r²SCAN predicts that Mg₂InSbO₆ [R3] (remark: signs depend on the cell's orientation) has an electrons' part of the Pockels coefficient (r13) of 0.12 pm/V, an electrons' part of the Pockels coefficient (r22) of -0.42 pm/V, an electrons' part of the Pockels coefficient (r11) of -0.31 pm/V, an electrons' part of the Pockels coefficient (r41) of 0.00 pm/V, an electrons' part of the Pockels coefficient (r51) of 0.12 pm/V and an electrons' part of the Pockels coefficient (r33) of 1.06 pm/V.

r²SCAN gives BaPdWO6 [P312] (remark: signs depend on the cell's orientation) an electrons' part of the Pockels coefficient (r22) of -0.40 pm/V and an electrons' part of the Pockels coefficient (r41) of 0.00 pm/V.

r2SCAN and r2SCAN+rVV10 gives MgGaAlTe3Se [P1] (remark: signs depend on the cell's orientation) an electrons' part of the Pockels coefficient (r52) of -3.62 pm/V, an electrons' part of the Pockels coefficient (r41) of -3.66 pm/V, an electrons' part of the Pockels coefficient (r63) of -3.80 pm/V, an electrons' part of the Pockels coefficient (r13) of 0.70 pm/V, an electrons' part of the Pockels coefficient (r51) of 0.69 pm/V and an electrons' part of the Pockels coefficient (r53) of -0.70 pm/V.

r2SCAN and r2SCAN+rVV10 gives Mg2HgZnSe4 [I-42m] (remark: signs depend on the cell's orientation) an electrons' part of the Pockels coefficient (r63) of 2.32 pm/V and an electrons' part of the Pockels coefficient (r41) of 2.50 pm/V.

r²SCAN predicts that InGa₂N₃ [Cc] (remark: signs depend on the cell's orientation) has an electrons' part of the Pockels coefficient (r33) of -0.20 pm/V, an electrons' part of the Pockels coefficient (r11) of -0.16 pm/V, an electrons' part of the Pockels coefficient (r62) of 0.28 pm/V, an electrons' part of the Pockels coefficient (r21) of 0.28 pm/V, an electrons' part of the Pockels coefficient (r13) of -0.17 pm/V and an electrons' part of the Pockels coefficient (r51) of -0.17 pm/V.

r2SCAN and r2SCAN+rVV10 gives As₂S₅ [Fdd2] (remark: signs depend on the cell's orientation) an electrons' part of the Pockels coefficient (r51) of -2.01 pm/V, an electrons' part of the Pockels coefficient (r13) of -1.63 pm/V, an electrons' part of the Pockels coefficient (r33) of 0.20 pm/V, an electrons' part of the Pockels coefficient (r42) of -0.01 pm/V and an electrons' part of the Pockels coefficient (r23) of -0.01 pm/V.

r2SCAN and r2SCAN+rVV10 predicts that BaSrMgSbP [Cmc2₁] (remark: signs depend on the cell's orientation) has an electrons' part of the Pockels coefficient (r33) of 1.85 pm/V, an electrons' part of the Pockels coefficient (r42) of -0.02 pm/V, an electrons' part of the Pockels coefficient (r13) of -0.03 pm/V, an electrons' part of the Pockels coefficient (r51) of -0.03 pm/V and an electrons' part of the Pockels coefficient (r23) of -0.02 pm/V.

r²SCAN gives BaBAsO5 [P3121] (remark: signs depend on the cell's orientation) an electrons' part of the Pockels coefficient (r41) of 0.00 pm/V and an electrons' part of the Pockels coefficient (r11) of -0.03 pm/V.

r2SCAN and r2SCAN+rVV10 predicts that La3AlS6 [Cmc21] (remark: signs depend on the cell's orientation) has an electrons' part of the Pockels coefficient (r33) of 0.76 pm/V, an electrons' part of the Pockels coefficient (r23) of -0.41 pm/V, an electrons' part of the Pockels coefficient (r13) of -0.51 pm/V, an electrons' part of the Pockels coefficient (r51) of -0.50 pm/V and an electrons' part of the Pockels coefficient (r42) of -0.39 pm/V.

r²SCAN gives Be₂Sn₂As₃P [C2] (remark: signs depend on the cell's orientation) an electrons' part of the Pockels coefficient (r61) of -1.00 pm/V, an electrons' part of the Pockels coefficient (r43) of 1.21 pm/V, an electrons' part of the Pockels coefficient (r41) of 0.71 pm/V, an electrons' part of the Pockels coefficient (r32) of 1.22 pm/V, an electrons' part of the Pockels coefficient (r12) of -1.06 pm/V and an electrons' part of the Pockels coefficient (r52) of 0.78 pm/V.

r2SCAN and r2SCAN+rVV10 gives Cu₄ZrTe₄ [I-42m] (remark: signs depend on the cell's orientation) an electrons' part of the Pockels coefficient (r63) of 3.23 pm/V and an electrons' part of the Pockels coefficient (r41) of 3.14 pm/V.

r²SCAN predicts that SrCaGe₂N₄ [I-4] (remark: signs depend on the cell's orientation) has an electrons' part of the Pockels coefficient (r63) of -1.33 pm/V, an electrons' part of the Pockels coefficient (r41) of -1.44 pm/V, an electrons' part of the Pockels coefficient (r51) of 0.05 pm/V and an electrons' part of the Pockels coefficient (r13) of 0.05 pm/V.

r²SCAN gives PrP₃O₉ [C222₁] (remark: signs depend on the cell's orientation) an electrons' part of the Pockels coefficient (r63) of -0.22 pm/V, an electrons' part of the Pockels coefficient (r41) of -0.23 pm/V and an electrons' part of the Pockels coefficient (r52) of -0.23 pm/V.

r2SCAN and r2SCAN+rVV10 gives SnGeSe₂ [Pmc2₁] (remark: signs depend on the cell's orientation) an electrons' part of the Pockels coefficient (r33) of -0.09 pm/V, an electrons' part of the Pockels coefficient (r42) of -0.69 pm/V, an electrons' part of the Pockels coefficient (r23) of -0.73 pm/V, an electrons' part of the Pockels coefficient (r13) of -0.45 pm/V and an electrons' part of the Pockels coefficient (r51) of -0.47 pm/V.

r2SCAN and r2SCAN+rVV10 predicts that ZnGaAlTe3Se [P1] (remark: signs depend on the cell's orientation) has an electrons' part of the Pockels coefficient (r63) of 3.66 pm/V, an electrons' part of the Pockels coefficient (r41) of 3.62 pm/V, an electrons' part of the Pockels coefficient (r52) of 3.59 pm/V, an electrons' part of the Pockels coefficient (r23) of 0.72 pm/V, an electrons' part of the Pockels coefficient (r42) of 0.79 pm/V and an electrons' part of the Pockels coefficient (r43) of 0.37 pm/V.

r2SCAN and r2SCAN+rVV10 predicts that AgGaSnSe₄ [I-4] (remark: signs depend on the cell's orientation) has an electrons' part of the Pockels coefficient (r41) of -4.07 pm/V, an electrons' part of the Pockels coefficient (r63) of -4.22 pm/V, an electrons' part of the Pockels coefficient (r13) of 0.82 pm/V and an electrons' part of the Pockels coefficient (r51) of 0.79 pm/V.

r2SCAN and r2SCAN+rVV10 predicts that InAl₂Sb₃ [Cc] (remark: signs depend on the cell's orientation) has an electrons' part of the Pockels coefficient (r33) of -3.99 pm/V, an electrons' part of the Pockels coefficient (r21) of -2.78 pm/V, an electrons' part of the Pockels coefficient (r62) of -2.79 pm/V, an electrons' part of the Pockels coefficient (r11) of 2.73 pm/V, an electrons' part of the Pockels coefficient (r23) of 1.95 pm/V and an electrons' part of the Pockels coefficient (r42) of 1.97 pm/V.

r2SCAN and r2SCAN+rVV10 predicts that Ba₄Si₂Te₅Se₃ [P1] (remark: signs depend on the cell's orientation) has an electrons' part of the Pockels coefficient (r53) of -0.52 pm/V, an electrons' part of the Pockels coefficient (r22) of -0.53 pm/V, an electrons' part of the Pockels coefficient (r31) of -0.51 pm/V, an electrons' part of the Pockels coefficient (r43) of -0.31 pm/V, an electrons' part of the Pockels coefficient (r21) of -0.28 pm/V and an electrons' part of the Pockels coefficient (r61) of -0.36 pm/V.

r²SCAN predicts that Al₄B₆O₁₅ [R3] (remark: signs depend on the cell's orientation) has an electrons' part of the Pockels coefficient (r33) of -0.65 pm/V, an electrons' part of the Pockels coefficient (r13) of 0.47 pm/V, an electrons' part of the Pockels coefficient (r51) of 0.43 pm/V, an electrons' part of the Pockels coefficient (r11) of 0.33 pm/V, an electrons' part of the Pockels coefficient (r22) of -0.01 pm/V and an electrons' part of the Pockels coefficient (r41) of 0.00 pm/V.

r²SCAN gives SrLa₅F₁₇ [P1] (remark: signs depend on the cell's orientation) an electrons' part of the Pockels coefficient (r23) of -0.11 pm/V, an electrons' part of the Pockels coefficient (r41) of 0.00 pm/V, an electrons' part of the Pockels coefficient (r42) of -0.11 pm/V, an electrons' part of the Pockels coefficient (r51) of 0.09 pm/V, an electrons' part of the Pockels coefficient (r43) of 0.01 pm/V and an electrons' part of the Pockels coefficient (r32) of 0.01 pm/V.

r²SCAN gives BaB12H12 [P31c] (remark: signs depend on the cell's orientation) an electrons' part of the Pockels coefficient (r33) of -2.09 pm/V, an electrons' part of the Pockels coefficient (r51) of 1.04 pm/V, an electrons' part of the Pockels coefficient (r13) of 1.05 pm/V and an electrons' part of the Pockels coefficient (r11) of -0.04 pm/V.

r2SCAN and r2SCAN+rVV10 gives Mg2TeSe [R3m] (remark: signs depend on the cell's orientation) an electrons' part of the Pockels coefficient (r13) of 0.69 pm/V, an electrons' part of the Pockels coefficient (r22) of 0.90 pm/V, an electrons' part of the Pockels coefficient (r51) of 0.69 pm/V and an electrons' part of the Pockels coefficient (r33) of -1.35 pm/V.

r²SCAN predicts that CsMoO₃(IO₃) [Pna2₁] (remark: signs depend on the cell's orientation) has an electrons' part of the Pockels coefficient (r33) of 3.30 pm/V, an electrons' part of the Pockels coefficient (r42) of 1.23 pm/V, an electrons' part of the Pockels coefficient (r23) of 1.35 pm/V, an electrons' part of the Pockels coefficient (r51) of 0.39 pm/V and an electrons' part of the Pockels coefficient (r13) of 0.40 pm/V.

r²SCAN gives MgCdO₂ [R3m] (remark: signs depend on the cell's orientation) an electrons' part of the Pockels coefficient (r22) of 3.83 pm/V, an electrons' part of the Pockels coefficient (r51) of 3.45 pm/V, an electrons' part of the Pockels coefficient (r13) of 3.43 pm/V and an electrons' part of the Pockels coefficient (r33) of 2.78 pm/V.